Calculated properties

crystal, case, method, remark, net atomic charge on the attacked P (Bader) [e], net atomic charge of the leaving O from Bader analysis [e], Bader charge on the Cl atom of the molecule [e], atoms-in-molecules (AIM) net charge of the transferred hydrogen [e]
borophosphosilicate glass with three B and two P to 14 Si (modelled as Si28B6P4O75), "reaction P-O + HCl → P-Cl + H-O of one molecule with one P-O bond, at one 1.56 Å bond picked for a low transition state, with the attacked P bonded to 4 O, and the leaving O to 1 P and 1 Si at an angle of 134° to the bond, at the transition state", r2SCAN+rVV10, the glass is a bond-switching model; other bonds change too; the highest of 2 saddles, 3.54, -1.51, -0.57, 0.68